Simulation summary

| formula | case | functional | remark | result |
|---|---|---|---|---|
| gallium nitride | aluminum on the gallium site, defect charge of 0 | DFT-r2SCAN | such values missed their lab check, which had only other elements | mean initial-state Ga 2p binding energy shift of 11 atoms at 3.2 Å from the defect centre, relative to the pristine crystal 0.01 eV |
| pair of neutral Al and Ru atoms in vacuum | lowest-lying electronic state obtained | scalar-relativistic r²SCAN | - | energy of the HOMO with the atoms 0.2 Å apart -4.76 eV; energy of the HOMO with the atoms 0.25 Å apart -4.72 eV; energy of the HOMO with the atoms 0.3 Å apart -4.66 eV; energy of the HOMO with the atoms 0.35 Å apart -4.57 eV; energy of the HOMO with the atoms 0.4 Å apart -4.11 eV; energy of the HOMO with the atoms 0.45 Å apart -4.07 eV |
| AlN:La (16.7 cat%), layered hexagonal structure with the layers fixed flat | on a wurtzite-phase (0001) template at -2% epitaxial strain, single quasirandom Al<sub>40</sub>La<sub>8</sub>N<sub>48</sub> supercell | r²SCAN+rVV10 | - | average Bader charge of Al 2.48 e; average Bader charge of La 1.82 e; average Bader charge of N -2.37 e |
| amorphous InGaZnO4 of low density (5.53 g/cm³) | In atom (neighbours O at 2.07, 2.09, 2.13, 2.14 and 2.24 Å; nearest metal In at 3.01 Å; 5.65 Å from the defect) at an O vacancy (charge +1; the missing O was bonded to 3 In; nearest metals In at 1.9 Å, In at 2.0 Å, In at 2.6 Å, Ga at 2.9 Å and In at 3.1 Å) | LAK on r²SCAN geometries | not checked against measurements; a learned potential made the glass; the isotropic part lacks core polarization; this form is never the stable one in HSE06 | a<sub>iso</sub>(¹¹⁵In) 21.1 MHz; principal value of A(¹¹⁵In) with the smallest magnitude 19.8 MHz; principal value of A(¹¹⁵In) with the second-largest magnitude 20.2 MHz; largest-magnitude principal value of the ¹¹⁵In hyperfine tensor 23.3 MHz |
| a single Ru adatom on Ir(111) under 3% of biaxial compression | - | transition-state theory on PBEsol with r²SCAN+rVV10's prefactor | not checked against measurements | rate constant k<sub>hop</sub>(25 °C) per path, easiest direction 5.2e+08 s⁻¹; rate constant k<sub>hop</sub>(100 °C) per path, easiest direction 2.7e+09 s⁻¹; rate constant k<sub>hop</sub>(250 °C) per path, easiest direction 1.8e+10 s⁻¹; rate constant k<sub>hop</sub>(400 °C) per path, easiest direction 5.1e+10 s⁻¹ |
| gas-phase elimination of atomic iodine from GeBrI<sub>2</sub>⁺ yielding GeBrI⁺ | - | ωB97M-V//ωB97X-D3(BJ) | not checked against measurements | energy of dissociation at 0 K 2.34 eV |
| amorphous In-Ga-Zn oxide (In:Ga:Zn = 1:2:1) | Zn atom (bonded to 3 O; to 4 O without the defect; 1.56 Å from the defect) at an O vacancy (charge 0; the missing O was bonded to 1 Ga and 3 Zn; nearest metals Zn at 1.5 Å, Zn at 1.6 Å, Zn at 1.6 Å, Ga at 2.7 Å and In at 3.5 Å) | LAK on r²SCAN geometries | such values missed their lab check; a learned potential made the glass | zinc-67 quadrupolar coupling C_Q 24.2 MHz |
| amorphous In-Ga-O with In:Ga = 1:1 | In atom (bonded to 5 O; 3.05 Å from the defect) at an O vacancy (charge 0; the missing O was bonded to 3 Ga; nearest metals Ga at 1.5 Å, Ga at 1.7 Å, Ga at 2.5 Å, In at 3.0 Å and Ga at 3.3 Å) | LAK on r²SCAN geometries | such values missed their lab check, which had only other elements; a learned potential made the glass | quadrupole coupling constant C_Q of ¹¹⁵In 262 MHz |